Formula & System & Functional & Remark & Ionization energy [eV] \\
\hline
GeGaSbTe$_{4}$ & freestanding sheet & PBE+rVV10L & doubtful & 5.1 \\
In$_{2}$GaSe$_{3}$ & freestanding sheet & PBE & - & 5.8 \\
SnO & freestanding sheet, both in-plane lattice constants changed by +1% & r2SCAN & - & 5.7 \\
ordered SnS$_{0.5}$Se$_{0.5}$ & freestanding sheet & PBEsol & - & 4.4 \\
ordered Zr$_{0.5}$Ti$_{0.5}$SnS$_{4}$ & freestanding sheet, both in-plane lattice constants changed by +3% & HSEsol & - & 7.4 \\
In$_{2}$PBr & freestanding sheet & HSE06@PBE & doubtful: the k-points may have missed a band edge, or a crossing of bands & 5.8 \\
GeSb$_{2}$S$_{4}$ & freestanding sheet & r2SCAN & doubtful & 5.2 \\
GeSe & freestanding sheet & r2SCAN & - & 4.3 \\
ordered In$_{0.75}$Ga$_{0.25}$Se$_{0.75}$S$_{0.25}$ & freestanding sheet, both in-plane lattice constants changed by +0.75% & HSE06 & - & 6.4 \\
MoTe2 & sheet & r2SCAN & - & 5.1 \\
HfPtS$_{2}$Te$_{2}$ & freestanding sheet & PBE & doubtful & 4.5 \\
MgSc$_{2}$Se$_{4}$ & freestanding sheet & PBE & - & 5.7 \\
HfZrSeS$_{3}$O$_{2}$ & freestanding sheet, both in-plane lattice constants changed by -1% & LDA & doubtful & 5.1 \\
HfSSe & sheet & PBE & doubtful & 5.8 \\
ordered Sn$_{0.5}$Si$_{0.5}$S$_{0.5}$Se$_{1.5}$ & freestanding sheet, both in-plane lattice constants changed by +2.4% & HSE06 & doubtful & 6.3 \\
GdYBr$_{6}$ & freestanding sheet, both in-plane lattice constants changed by +0.5% & PBE & - & 7.6 \\